PBEsol run on In4Ga3AlN8 in #156, (11-20)-plane biaxial strain: -0.5% finished: energy relative to the unstrained cell = 0.640 meV/atom, mean in-plane stress, positive in tension = -1.443 GPa
PET-OMAD-S (machine-learned potential) run on GeSi2 in #156 finished: formation energy = 0.01 eV per atom